Relaxed structures from a DFT study of the gas-phase protolysis Ta(CH3)3Cl2 + HCOOH → Ta(HCOO)(CH3)2Cl2 + CH4

They can include metastable forms and fragments. Learned potentials proposed many of the starting structures.

A free molecule (3 C, 2 Cl, 7 H, 2 O and 1 Ta atoms, singlet), relaxed in ωB97X-D3(BJ):
15
pbc="F F F"
Ta 0.117 -0.188 -0.012
C -0.677 1.749 0.3
H -1.702 1.724 0.695
H -0.64 2.367 -0.607
H -0.003 2.185 1.064
C 1.763 -0.444 1.329
H 2.051 -1.511 1.295
H 2.642 0.158 1.054
H 1.469 -0.216 2.365
Cl 1.561 0.574 -1.657
Cl -1.273 -1.126 1.59
O -1.785 -0.188 -1.654
C -1.366 -1.321 -1.889
H -1.821 -1.995 -2.639
O -0.335 -1.768 -1.234
